With r2SCAN+U, we obtain for CaFeGaO4 (Cmcm) (at 600 K) a lattice thermal conductivity of 8.1 W/(m K), an isotopically pure lattice thermal conductivity of 8.2 W/(m K), a lattice thermal conductivity in 100 nm grains of 6.7 W/(m K), a lattice thermal diffusivity of 2.7 mm²/s, an isochoric heat capacity of 2.97 MJ/(m³ K) and a heat capacity weighted anharmonic linewidth percent of frequency of 3.0.
Calculations on CdZnS2 (Pna21) (at 300 K) with r2SCAN meta-GGA yield a lattice thermal conductivity of 9.4 W/(m K), an isotopically pure lattice thermal conductivity of 9.7 W/(m K), a lattice thermal conductivity in 100 nm grains of 3.7 W/(m K), a lattice thermal diffusivity of 5.5 mm²/s, an isochoric heat capacity of 1.70 MJ/(m³ K) and a heat capacity weighted anharmonic linewidth percent of frequency of 1.1.
With r2SCAN+U, we obtain for Ba3Hf2MnO9 (P-3m1) (at a temperature of 300 K) a lattice thermal conductivity (a) of 8.1 W/(m K), a lattice thermal conductivity (b) of 8.1 W/(m K) and a lattice thermal conductivity (c) of 8.0 W/(m K).
With r2SCAN meta-GGA, we obtain for O6RhSr3Yb (R-3c) (at a temperature of 600 K) a lattice thermal conductivity (a) of 2.2 W/(m K), a lattice thermal conductivity (b) of 2.2 W/(m K) and a lattice thermal conductivity (c) of 3.8 W/(m K).
With r2SCAN meta-GGA, we obtain for CoPS (Pbca) (at 600 K) a lattice thermal conductivity (a) of 19 W/(m K), a lattice thermal conductivity (b) of 19 W/(m K) and a lattice thermal conductivity (c) of 16 W/(m K).
Calculations on BaMn2P2 (I4/mmm) (at a temperature of 300 K) with r2SCAN meta-GGA yield a lattice thermal conductivity (a) of 6.8 W/(m K), a lattice thermal conductivity (b) of 6.8 W/(m K) and a lattice thermal conductivity (c) of 3.5 W/(m K).
With r2SCAN meta-GGA, we obtain for alpha-PbO2-type O2Sn (at a temperature of 600 K) a lattice thermal conductivity of 12 W/(m K), an isotopically pure lattice thermal conductivity of 12 W/(m K), a lattice thermal conductivity in 100 nm grains of 8.1 W/(m K), a lattice thermal diffusivity of 3.8 mm²/s, an isochoric heat capacity of 3.20 MJ/(m³ K) and a heat capacity weighted anharmonic linewidth percent of frequency of 1.7.
With r2SCAN meta-GGA, we obtain for full-Heusler Ru2SiTi (at a temperature of 600 K) a lattice thermal conductivity of 17 W/(m K), an isotopically pure lattice thermal conductivity of 19 W/(m K), a lattice thermal conductivity in 100 nm grains of 14 W/(m K), a lattice thermal diffusivity of 5.6 mm²/s, an isochoric heat capacity of 3.03 MJ/(m³ K) and a heat capacity weighted anharmonic linewidth percent of frequency of 0.74.